First-principles data

crystal  case  theory  N↑ − N↓ at 1.4 Å separation  N↑ − N↓ at 1.5 Å separation  N↑ − N↓ at 1.6 Å separation  N↑ − N↓ at 1.8 Å separation  N↑ − N↓ at 2 Å separation  N↑ − N↓ at 2.2 Å separation
single gas-phase pair of neutral Li and Ba atoms  most stable electronic state found within the spin-unrestricted approach  scalar-relativistic r2SCAN  3  3  3  3  3  3